Computed values

Q: What does r2SCAN-D4//ωB97X-D3(BJ) give for the gas-phase dissociative electron attachment e⁻ + RhCp(CO)(NCMe) → RhCp(CO)⁻ + MeCN (NCMe: acetonitrile) (remark: not checked against measurements)?
A: The thermochemical threshold E_th(0 K) is -0.13 eV.

Task: estimate the r2SCAN+rVV10 on rescaled rev-vdW-DF2 geometries result for B in place of one Ni atom 4.0 Å below the Ni/Si-terminated NiSi(111) surface (axes b < a < c) (remark: the same calculation in rev-vdW-DF2 missed its lab check on pure metals).
Answer: B_Ni defect formation energy with chemical potentials from gas-phase BH3 minus 3/2 H2 for B and the ferromagnetic elemental solid for Ni 1.63 eV

Q: What does scalar-relativistic Hartree-Fock give for an isolated pair of neutral Sc and Nb atoms (lowest electronic state found, spin-unrestricted) (remark: unlike r2SCAN's)?
A: The net number of unpaired electrons at 2 Å is 4.

Task: estimate the r2SCAN+rVV10 result for wurtzite Al0.75Sc0.25N with B on 8.33% of the cation sites ((0001) film at -1% biaxial strain, one quasi-random Al32Sc12B4N48 cell) (remark: not checked against measurements).
Answer: κ_⊥ (static, perpendicular to c, fixed strain) 9.70 and ε_33^S (static) 11.69